Calculated properties

| compound | system | functional | remark | log10(k∞,max/s⁻¹) at 200 °C | log10(k∞,max/s⁻¹) at 300 °C | log10(k∞,max/s⁻¹) at 400 °C |
|---|---|---|---|---|---|---|
| the gas-phase reaction W(vtms)(CO)5 → W(vtms)(CO)4 + CO | vtms: vinyltrimethylsilane | a collision-limit estimate on PBE0-D3(BJ) | not checked against measurements | 2.1 | 4.8 | 6.7 |
| the gas-phase reaction GaMe2(Me-amd) → GaMe(Me-amd) + Me | Me-amd: N,N'-dimethylacetamidinato | a collision-limit estimate on ωB97M(2)//PBE0-D3(BJ) | not checked against measurements | -17.7 | -11.4 | -6.9 |
| gas-phase reaction Ti(C5Me5)(NMe2)3 → Ti(C5Me5)(NMe2)2 + NMe2 | - | a collision-limit estimate on r²SCAN-D4//PBE0-D3(BJ) | not checked against measurements | -7.9 | -3.0 | 0.5 |
| gas-phase reaction SiCl3Br → SiCl2Br + Cl | - | a collision-limit estimate on PBE0-D3(BJ) | not checked against measurements | -30.5 | -22.1 | -16.2 |